Crystal, Symmetry, System, Method, Remark, Result
WPt5, "R32, #155", "(10-10) facet, 8.3 Å film", SG4, -, mean density of states in a window of roughly ±0.2 eV centred on EF 0.863 states/eV per atom
Ag3InSn2, "Cmcm, #63", "(010) facet, 8.5 Å film", LDA, -, mean density of states in a window of roughly ±0.2 eV centred on EF 0.441 states/eV per atom
PtAu8Ag6, "R-3, #148", "(0001) facet, 11.6 Å film", PBEsol, -, mean density of states in a window of roughly ±0.2 eV centred on EF 0.340 states/eV per atom
CoNiCu2, "R3m, #160", "(11-20) facet, 7.4 Å film", PBEsol, -, mean density of states in a window of roughly ±0.2 eV centred on EF 0.961 states/eV per atom; DOS spin polarization near EF -61.15 %; maximum local spin moment 1.873 μ_B
TiMo8, "C2/m, #12", "(100) facet, 6.0 Å film", r2SCAN, -, mean density of states in a window of roughly ±0.2 eV centred on EF 0.974 states/eV per atom
CsCl-type UAs, -, "(110) facet, 7.3 Å film", r2SCAN, -, mean density of states in a window of roughly ±0.2 eV centred on EF 0.845 states/eV per atom; DOS spin polarization near EF 83.97 %; maximum local spin moment 2.876 μ_B
IrRh3, "Pmmm, #47", "(110) facet, 4.4 Å film", r2SCAN, doubtful, mean density of states in a window of roughly ±0.2 eV centred on EF 1.557 states/eV per atom
TiPd2Sn, I4/mmm, "(100) surface, 4.3 Å film", rev-vdW-DF2, -, mean density of states in a window of roughly ±0.2 eV centred on EF 0.835 states/eV per atom
Zr5MoRh4, "P4/mmm, #123", "(110) facet, 7.0 Å film", PBEsol, -, mean density of states in a window of roughly ±0.2 eV centred on EF 0.907 states/eV per atom
Ti4FeRh, P4/mmm, -, r2SCAN, -, mean density of states in a window of roughly ±0.2 eV centred on EF 0.764 states/eV per atom
TaW2Mo2, R-3m, "(0001) surface, 13.7 Å film", HSE03, -, mean density of states in a window of roughly ±0.2 eV centred on EF 0.615 states/eV per atom
Au3Cu2, -, "(001) film, about 13 Å thick ({111} on the underlying tetragonal axes), with Ag for the outermost Au", LDA, doubtful, mean density of states in a window of roughly ±0.2 eV centred on EF 0.319 states/eV per atom
AlB2-type ZrB2, -, "(10-11) facet, 10.8 Å film", HSE06, -, mean density of states in a window of roughly ±0.2 eV centred on EF 0.223 states/eV per atom
TiNiGe2, "P4/nmm, #129", -, AM05, -, mean density of states in a window of roughly ±0.2 eV centred on EF 0.766 states/eV per atom
LaPdCuGa, "R3m, #160", -, WC, -, mean density of states in a window of roughly ±0.2 eV centred on EF 0.671 states/eV per atom; average Fermi velocity 4.295 10⁵ m/s
Ba3Al2Sn2, -, "(100)-oriented film, about 11 Å thick, with In for the outermost Al", r2SCAN, -, mean density of states in a window of roughly ±0.2 eV centred on EF 1.012 states/eV per atom
SrPd4Si4, -, "(100)-oriented film, about 8 Å thick (on the ordered crystal's own axes)", PBEsol, -, mean density of states in a window of roughly ±0.2 eV centred on EF 0.292 states/eV per atom
La6AlTe2, "P-62m, #189", "(10-10) facet, 7.5 Å film", r2SCAN, -, mean density of states in a window of roughly ±0.2 eV centred on EF 1.395 states/eV per atom
NiSe, R-3m, "sheet, 4 layers", HSE06+D3(BJ), -, mean density of states in a window of roughly ±0.2 eV centred on EF 0.539 states/eV per atom
Y5SbBi4, "I4/m, #87", -, PBEsol, -, mean density of states in a window of roughly ±0.2 eV centred on EF 0.159 states/eV per atom
Sc2PBi, "R-3m, #166", -, BEEF-vdW, -, mean density of states in a window of roughly ±0.2 eV centred on EF 0.357 states/eV per atom; average Fermi velocity 4.806 10⁵ m/s
Ag2F5, C2/c, "(100) surface, 13.5 Å film", PBEsol, -, mean density of states in a window of roughly ±0.2 eV centred on EF 0.401 states/eV per atom
PdZrAs2, "P4/nmm, #129", "(100) facet, 5.8 Å film", MGGAC, doubtful, mean density of states in a window of roughly ±0.2 eV centred on EF 0.549 states/eV per atom
La2Sc2Ge2N, "I4/mmm, #139", "(100) facet, 4.4 Å film", r2SCAN, -, mean density of states in a window of roughly ±0.2 eV centred on EF 0.984 states/eV per atom
HfTaSe, "P4/nmm, #129", "two-dimensional structure, 3 layers", r2SCAN+D3(BJ), -, mean density of states in a window of roughly ±0.2 eV centred on EF 0.559 states/eV per atom
MoCr4, I4/m, -, WC, -, mean density of states in a window of roughly ±0.2 eV centred on EF 0.740 states/eV per atom
Mg4Bi2N, "I4/mmm, #139", -, MVS, -, mean density of states in a window of roughly ±0.2 eV centred on EF 0.363 states/eV per atom
Ti2Te, "I4/mmm, #139", -, mBEEF, -, mean density of states in a window of roughly ±0.2 eV centred on EF 0.708 states/eV per atom; average Fermi velocity 3.967 10⁵ m/s
Ag4SnSb, P4/mmm, -, HSE06, -, mean density of states in a window of roughly ±0.2 eV centred on EF 0.305 states/eV per atom
PdZn3, "I4/mmm, #139", "(100) facet, 7.4 Å film", HSE06, -, mean density of states in a window of roughly ±0.2 eV centred on EF 0.232 states/eV per atom
SrMgZn, "P4/nmm, #129", "(001) facet, 8.0 Å film", r2SCAN+rVV10+SOC, doubtful, mean density of states in a window of roughly ±0.2 eV centred on EF 0.801 states/eV per atom
MgZrPtPd, "F-43m, #216", "(110) facet, 9.2 Å film", rMS-RPBEl, doubtful, mean density of states in a window of roughly ±0.2 eV centred on EF 0.633 states/eV per atom